Computed values

Compound; Space group; Case; Method; Remark; Surface energy [J/m2]; observed
(100) MgPb surface; No. 51; 16.0 Å film; LDA (VWN); doubtful: it includes the strain energy of another functional's geometry; 0.49; -
PtNiSi2; Pmc21; (010) surface, 17.6 Å film; DFT (PBE); -; 1.96; -
(11-20) WC-type MoN surface; No. 187; 8.6 Å film; DFT (PBE); -; 1.83; -
(110) TiN surface; -; 9.0 Å film; MEAM (force field); -; 2.45; -
delta-WN; P-6m2; (11-20) surface, 8.6 Å film; DFT (PBE); -; 1.64; -
(110) cubic SrF2 surface; -; 16.3 Å film; DFT (PBEsol); -; 0.58; SrF2 (fluorite, Fm-3m): surface energy 0.356 J/m² (controlled cleavage)
(110) Tl2WCl6 surface; No. 225; 14.2 Å film; DFT (PBEsol); doubtful: it includes the strain energy of another functional's geometry; 0.12; -
(11-20) InScO3 surface; No. 161; 5.5 Å film; DFT (PBE); -; 1.21; -